Computed values

We ran r2SCAN+D3(BJ) on Cl3F3SiSn (C2/m) and found that its formation energy per atom is -1.80 eV atom⁻¹.

When Ga6NPAs4 (Pm) is calculated with r2SCAN, the formation energy per atom is -0.38 eV atom⁻¹.

We ran HSE06 on CaMgPd2Si2 (P-3m1) and found that its near-Fermi-level density of states (DOS, window half-width ≈ 0.2 eV) is 0.316 states/eV per atom.

When La2O6SnSr (R-3) is calculated with HSE06, the theoretical bandgap is 5.37 eV.